DFT results

At the r2SCAN+D3(BJ)-ATM level, FrRbO4 (C2/m) shows a formation energy per atom of -0.82 eV per atom.
According to HSE06, the (100) surface of BaZnIn3 (I4mm) (9.4 Å film) has a computed energy gap of 0.00 eV.
At the MACE-MPA-0 (machine-learned potential) level, a (101)-oriented surface of LaCu2Zn4 intermetallic (I4/mmm, #139) (12.1 Å film) shows a surface formation energy of 1.03 J/m².
According to vdW-DF2, BaSiP2O8 (C2/m, #12) has a computed width of the largest electronic gap close to E_F of 5.450 eV and a computed energy gap between occupied and unoccupied states of 5.450 eV.
At the SCAN+rVV10 level, the neutral point defect V_Se (site 1 of 4) in Hf3TaS4Se4 (Cm, #8) (24-atom cell) shows a DOS within ~0.4 eV of E_F of 0.348 states/eV per atom.
According to BEEF-vdW, La4In3 (R-3) (remark: doubtful: it includes the strain energy of another functional's geometry) has a formation energy per atom of -0.42 eV per atom.
At the PBEsol+DMFT level, a (0001)-oriented surface of TiCo3 intermetallic (P63/mmc, #194) (6.2 Å film) shows a computed energy gap of 0.00 eV.
At the PBEsol+DMFT level, W substituting for Al (6-fold site) in δ-Pd2Al3 (P-3m1) (1 in 18) shows a largest long-lived d-shell local moment in the paramagnetic state of 0.018 μ_B and a largest unscreened (instantaneous) d-shell local moment of 0.738 μ_B.
According to HSE06, Rh4Co6NiRu intermetallic (P-1, #2) has a computed energy gap of 0.00 eV.
According to HSE06, a (101)-oriented surface of Sc2PdCu2 intermetallic (I4/mmm, #139) (9.6 Å film) (remark: doubtful: it includes the strain energy of another functional's geometry) has a surface formation energy of 1.75 J/m².
According to HSE06, the point defect W_Si (site 4 of 5) in 15R-SiC (1 in 35) (remark: doubtful: it includes the strain energy of another functional's geometry) has a ΔE_sub of 4.74 eV.
At the HSE06 level, the (110) surface of Pd5Al6 (C2/m) (11.0 Å film) shows a computed energy gap of 0.00 eV.
At the r2SCAN level, Ge substituting for In in chalcopyrite AgInSe2 (I-42d) (1 in 8) shows a lattice parameter along the a axis of 6.140 Å, a lattice constant c of 11.84 Å, an average nearest-neighbor distance at the 4-coordinate dopant site of 2.531 Å and a lattice volume change on a per-atom basis of -0.527 %.
According to HSE06, D019 Ti3Sn(10-10) surface (P63/mmc, #194) (15.2 Å film) has a work function of 4.36 eV.
According to LDA, a (110)-oriented surface of calcium platinum arsenide (CaPtAs) (Pmc21, #26) (3.9 Å film) has an ionization potential of 3.04 eV.
At the r2SCAN+D3(BJ) level, Ba2NF (R-3m, #166) shows a cell volume per atom of 22.6 Å³/atom.
At the HSE12 level, β-PtO2(110) surface (Pnnm, #58) (6.4 Å film) shows an ionization potential of 7.88 eV.
According to HSE12s, the neutral point defect Ag_In (site 1 of 2) in Au12AgIn3 intermetallic (Amm2, #38) (32-atom cell) has a DOS within ~0.4 eV of E_F of 0.253 states/eV per atom.
At the r2SCAN level, a (110)-oriented surface of iron gold antimonide (FeAuSb4) (P2/m, #10) (6.3 Å film) shows a work function of 4.47 eV.
At the optPBE-vdW level, a (010)-oriented surface of Sr4Cu2Al3 intermetallic (C2/m, #12) (6.0 Å film) shows a DOS within ~0.2 eV of E_F of 0.777 states/eV per atom.
According to BLYP, a (110)-oriented surface of ScZrZn2 intermetallic (P4/mmm, #123) (11.5 Å film) has a DOS within ~0.2 eV of E_F of 0.963 states/eV per atom.
According to r2SCAN, a (111)-oriented surface of UAl3 intermetallic (Pm-3m, #221) (12.2 Å film) (remark: not the ground state) has a largest atomic spin magnetic moment of 2.548 μ_B.
At the PBEsol level, palladium nickel silicide (PdNi2Si4) (R-3m, #166) shows a formation energy per atom of -0.51 eV per atom.
At the r2SCAN level, Zr3CoRh2Cu3Si6 (F222, #22) shows a cell volume per atom of 14.4 Å³/atom.